Computed values

HSE run on NiRu₂Hf₃ [P4/mmm, #123], (1 1 0) surface plane, film thickness 6.8 Å finished: work function = 4.27 eV